Simulation summary

[transition-state theory on r²SCAN+rVV10] clean TiN(100), reaction Ru(EtCp)(NC4H4) → Ru(EtCp)* + NC4H4* (Ru(EtCp)(NC4H4) = (ethylcyclopentadienyl)(pyrrolyl)ruthenium) at a full inhibitor layer of acetic acid (bound by AcOH → C2H3O2* + ½ H2; 5.6 per nm²), 1.78 nm² cell, gas at 10 Pa (remark: not checked against measurements; a surface atom is drawn up, over an unknown barrier; from a constrained structure, not a true saddle; its electronic state is in doubt; the final products' energy is unknown; the inhibitors move aside, over an unknown barrier; with estimated vibrations): log10 of the net rate per site in s⁻¹ at 150 °C, ignoring competing reactions = -65.3, log10 of the net rate per site in s⁻¹ at 250 °C, ignoring competing reactions = -53.1, log10 of the net rate per site in s⁻¹ at 350 °C, ignoring competing reactions = -44.7
[transition-state theory on ωB97M-V//r²SCAN+rVV10] amorphous Al2O3 carrying chemisorbed O-Ru(EtCp)* (from Ru(EtCp)(NC4H4) + O-H*, pyrrole eliminated), 7.2 OH per nm², reaction Ru(EtCp)* + H2 → RuH* + EtCpH, 1.11 nm² cell, gas at 10 Pa (remark: not checked against measurements; from a constrained structure, not a true saddle; one patch of a glass that a learned potential made; the precursor's own reaction is doubtful; the reference surface relaxed to a lower form; the slab has a lower form; with estimated vibrations): log10 of the net rate per site in s⁻¹ at 150 °C, ignoring competing reactions = -33.3, log10 of the net rate per site in s⁻¹ at 250 °C, ignoring competing reactions = -25.5, log10 of the net rate per site in s⁻¹ at 350 °C, ignoring competing reactions = -20.2, log10 of the net rate per site in s⁻¹ at 450 °C, ignoring competing reactions = -16.4
[transition-state theory on optB88-vdW//r²SCAN+rVV10 (no better than guessing on published processes)] bare Mo(110) as against amorphous HfO2 with 6.7 × 10¹⁴ OH/cm², initial uptake of diethylzinc with no inhibitor, precursor at 10 Pa (remark: r2SCAN+rVV10 missed its lab check on sticking probabilities; first steps on ideal surfaces, not a film's selectivity; one patch of a glass that a learned potential made; this approach missed its lab check on selectivity; uptake on Mo(110) may be too high): log10 uptake rate on Mo(110) minus log10 uptake rate on HfO2 at 150 °C = 1.5, log10 uptake rate on Mo(110) minus log10 uptake rate on HfO2 at 250 °C = 2.2, log10 uptake rate on Mo(110) minus log10 uptake rate on HfO2 at 350 °C = 2.7
[transition-state theory on r²SCAN+rVV10] hydroxylated m-HfO2(-111) (2.3 terminal OH/nm², 2.3 bridging OH/nm²), MoF6 adsorbed, 1.31 nm² cell (remark: not checked against measurements; includes a rearrangement of the surface; the adsorbed molecule has a nearly broken bond; the reference surface relaxed to a lower form): Arrhenius E_a for molecular desorption at 250 °C = 2.64 eV, base-10 logarithm of the Arrhenius A factor for non-dissociative desorption in s⁻¹ at 250 °C = 18.8, log10 of the rate constant for non-dissociative desorption in s⁻¹ at 150 °C = -12.7, log10 of the rate constant for non-dissociative desorption in s⁻¹ at 250 °C = -6.6, log10 of the rate constant for non-dissociative desorption in s⁻¹ at 350 °C = -2.6, log10 of the rate constant for non-dissociative desorption in s⁻¹ at 450 °C = 0.3
[transition-state theory on r²SCAN+rVV10] amorphous SiO2 with 4.1×10¹⁴ OH/cm², reaction O-[C3H9Si]* + GaMe3 → O-GaMe2* + [C3H9Si]Me (GaMe3 = trimethylgallium) at a full inhibitor layer of (dimethylamino)trimethylsilane (bound by SiMe3(NMe2) + H* → SiC3H9* + C2H7N; 2.8 per nm²), 1.45 nm² cell, gas at 10 Pa (remark: not checked against measurements; one patch of a glass that a learned potential made; the slab has a lower form; with estimated vibrations): log₁₀ of the Arrhenius prefactor for the surface reaction starting from the adsorbed state, in s⁻¹, at 250 °C = 9.0, log10(k/s⁻¹) from the adsorbed state at 250 °C = -10.9
[r²SCAN+rVV10] clean (110) surface of molybdenum, full inhibitor layer of hexanethiol (bound by HexSH → C6H13S* + ½ H2), 1.54 nm² cell, 5.9 molecules per nm²: average length of the S–Mo bonds anchoring the molecules to the surface = 2.52 Å, mean Bader charge of the largest adsorbed fragment of a molecule = -0.62 e, μ_cell(inhibited) − μ_cell(uninhibited), positive for the positive end outward = 1.79 e Å
[transition-state theory on rev-vdW-DF2//r²SCAN+rVV10] clean (0001) surface of ruthenium, reaction [C4H9N]H* + Ru(EtCp)2 → [C4H9N]Ru(EtCp)* + EtCpH (Ru(EtCp)2 = bis(ethylcyclopentadienyl)ruthenium) at a full inhibitor layer of butylamine (bound by BuNH2 → C4H10N* + ½ H2; 2.5 per nm²), 1.57 nm² cell, gas at 10 Pa (remark: not checked against measurements; an unconfirmed saddle; the separated products may be too high; with estimated vibrations): log10 of the net rate per site in s⁻¹ at 150 °C, ignoring competing reactions = -23.2, log10 of the net rate per site in s⁻¹ at 250 °C, ignoring competing reactions = -18.8, log10 of the net rate per site in s⁻¹ at 350 °C, ignoring competing reactions = -16.0
[optB88-vdW//r²SCAN+rVV10] bare W(110), tetraisopropoxohafnium adsorbed on a full inhibitor layer of aniline (bound by aniline → C6H6N* + ½ H2; 2.7 per nm²), less one molecule per cell,, 1.48 nm² cell (remark: not checked against measurements): E_ads of the molecule (negative = bound) = -1.38 eV
[rev-vdW-DF2//r²SCAN+rVV10] clean (100) surface of copper, reaction Ru(tmm)(CO)3 → C7H5O3Ru* + H* (by C-H scission; Ru(tmm)(CO)3 = tricarbonyl(trimethylenemethane)ruthenium), 1.01 nm² cell (remark: not checked against measurements): energy change of reaction from isolated reactants to adsorbed products = -0.10 eV
[transition-state theory on HSE06-D3(BJ)//r²SCAN+rVV10] hydroxylated (-111) surface of monoclinic ZrO2, with 4.5 bridging OH groups per nm², reaction O-H* + MoO2Cl2 → O-MoO2Cl* + HCl at a full inhibitor layer of butanethiol (bound by BuSH + OH* → C4H9S* + H2O; 3.0 per nm²), 1.33 nm² cell, gas at 10 Pa (remark: not checked against measurements; from a constrained structure, not a true saddle; the products lie above the transition state; with estimated vibrations): Arrhenius activation energy of the reaction from the adsorbed state at 400 °C = 1.09 eV, log10(k/s⁻¹) from the adsorbed state at 400 °C = 5.1
[HSE06-D3(BJ)//r²SCAN+rVV10] wurtzite CoO(0001) with 5.7 bridging OH per nm² (a model of cobalt's native oxide), reaction MoCl5 → MoCl4* + Cl* at a full inhibitor layer of 3-hexyne (bound by hexyne + H* → C6H11*; 2.8 per nm²), 1.40 nm² cell (remark: not checked against measurements; from a constrained structure, not a true saddle; its electronic state is in doubt): E_TS − E(separated reactants) = 0.69 eV, TS energy on the inhibited surface relative to that on the uninhibited surface, each at its best site = 4.92 eV